Computed values

H_i near the Al2O3/InP(001) interface with In termination (0.3 Å into the InP from interface 2, the lower cation-terminated (001) face of InP against Al2O3, bonded to 1 O at charge +1, bonded to 1 O at charge -1) was studied in TASK (remark: one site in one model; includes a wider rearrangement of the stack; the H stays a proton, with its electrons on the stack's own atoms; not converged with the cell's size; the same calculation in HSE06 missed its lab check), where its (0/-1) charge transition level above the VBM of InP equals 1.78 eV.